DFT results

With r²SCAN+rVV10, we obtain for one NO molecule in methylated silica glass (SiCOH) with three Si atoms per methyl group (simulation cell Si30C10O55H30) (at rest in the lowest-energy site of one cell, centered 2.87 Å from the nearest atom of the pristine glass, shortest contact O–H 2.79 Å) (remark: the glass is a bond-switching model; the search can miss sites where the gas takes an electron or reacts) a harmonic vibrational frequency of the guest's highest mode with the glass atoms frozen of 1980 cm-1, a 2nd highest guest harmonic frequency in the frozen-host approximation of 110 cm-1, a 3rd highest harmonic frequency of the guest (host atoms fixed) of 80 cm-1, a 4th highest harmonic vibrational wavenumber of the guest in the rigid glass of 70 cm-1, a 5th highest harmonic vibrational wavenumber of the guest in the rigid glass of 60 cm-1 and a 6th highest harmonic vibrational wavenumber of the guest in the rigid glass of 50 cm-1.